First-principles data

| crystal | space group | system | theory | remark | result |
|---|---|---|---|---|---|
| VMoZn6 | P4/mmm | +2.4% biaxial strain in the (100) plane | PET-MAD-S 1.6 (machine-learned potential) | - | strain energy per atom 9.534 meV/atom; average in-plane stress (tensile positive) 4.570 GPa |
| La₂OSe₂ | P2₁/c, monoclinic | +1.6% biaxial strain in the (001) plane, other dimensions held | DFT-PBEsol | - | strain energy per atom 6.036 meV/atom; average in-plane stress (tensile positive) 2.531 GPa |
| Al₂CTe | R3m, rhombohedral | +1.5% shear strain between [1-100] and [0001] | rev-vdW-DF2 | - | strain energy per atom 0.310 meV/atom; τ 0.342 GPa |
| WReO₆ | P4/mmm, tetragonal | +3% biaxial strain in the (110) plane, other dimensions held | DFT-PBE | doubtful | strain energy per atom 38.36 meV/atom |